{"compound": "4H-SiC", "space_group": "P63mc, No. 186", "system": "phosphorus incorporated on the silicon sublattice next to magnesium incorporated on the silicon sublattice, 4H polytype, charge +1, spin 1, on the quasi-cubic site of Si and the quasi-cubic site of Si, about C1 symmetry, nucleus: C with 4 Si at 1.88 to 1.90 Å, 2.88 Å from the atom with the most spin", "method": "PBEsol on HSE06 geometries", "¹³C Fermi contact term a [MHz]": 4.05, "dipolar ¹³C hyperfine coupling constant T (A∥ = a_iso + 2T) [MHz]": 4.05, "integrated spin magnetization in the atom's Voronoi volume [electrons]": 0.078}
{"compound": "cubic diamond (C)", "system": "substitutional tin impurity next to a substitutional beryllium impurity, charge -1, spin 1/2, about C3v symmetry, nucleus: C with 3 C at 1.50 to 1.51 Å and 1 Sn at 1.93 Å, 3.3 Å from the atom with the most spin, mean of 3 alike", "method": "DD-PBE0 on HSE06 geometries", "¹³C Fermi contact term a [MHz]": 14.0, "dipolar ¹³C hyperfine coupling constant T (A∥ = a_iso + 2T) [MHz]": 2.73, "integrated spin magnetization in the atom's Voronoi volume [electrons]": 0.024}